Calculated properties

Li–Bi pair (neutral atoms, isolated), lowest-lying state found, central collision (b = 0), energy in the centre-of-mass frame | scalar-relativistic PBE0 (remark: not checked against measurements) | minimum interatomic separation R_min in a collision at 300 eV: 0.573 angstrom | minimum interatomic separation R_min in a collision at 1000 eV: 0.3695 angstrom | minimum interatomic separation R_min in a collision at 3000 eV: 0.2299 angstrom